First-principles data

PET-OMAD-S (machine-learned potential) gives Sn3Ge2Pb (Imm2) a heat of formation of 0.10 eV/atom.

MACE-MPA-0+D3(BJ) (machine-learned potential) gives ZrSn2GeO8 (I-4) a heat of formation of -2.25 eV/atom.

PET-MAD-S 1.6 (machine-learned potential) predicts that Li9Al4 (P-1) has a heat of formation of -0.17 eV/atom.

DFT-LDA predicts that corundum-type In2O3 has a heat of formation of -1.91 eV/atom. Experiment gives it a formation enthalpy of -925.92 kJ/mol (α, 298 K).

DFT (PBEsol) gives GeCrTe3 (R-3) (remark: doubtful: it includes the strain energy of another functional's geometry) a heat of formation of -0.10 eV/atom.

PET-MAD-S 1.6 (machine-learned potential) gives TiSiC2 (P3m1) a heat of formation of -0.28 eV/atom.

PBE+D3(BJ) predicts that In2AsSb (P3m1) (remark: doubtful: it includes the strain energy of another functional's geometry) has a heat of formation of -0.07 eV/atom.

rev-vdW-DF2 predicts that In2Te5 (Cmc2_1) has a heat of formation of -0.19 eV/atom. Experiment gives In2Te5 (phase not stated) a formation enthalpy of -175.3 kJ/mol, or -0.2596 eV/atom (298.15 K).